Computed values

With PBEsol, we obtain for Na8Cu5O10 [Cm] a density of states N(E) averaged over approximately EF ± 0.4 eV of 0.283 states/eV per atom, a spin polarization near the Fermi level of 37.63 % and a largest single-site spin moment (m_max) of 0.371 Bohr magnetons. With PET-MAD-S 1.6 (machine-learned potential), we obtain for cubic AlPtRuZn [F-43m] a V/N of 13.6 A^3/atom. Calculations on Ru replacing Ti in karrooite (magnesium dititanate) [Cmcm] (1 in 12) with r2SCAN (remark: doubtful) yield a computed widest gap in the density of states around EF of 0.929 eV. In experiments on undoped MgTi2O5 (pseudobrookite, Cmcm), the band gap is 3.4 eV. Calculations on a neutral In vacancy (site 2 of 2) in La9In3C2 [P-3m1] (28-atom cell, from the pure elements) with HSE06 (remark: doubtful: it includes the strain energy of another functional's geometry) yield a formation enthalpy of 2.95 eV.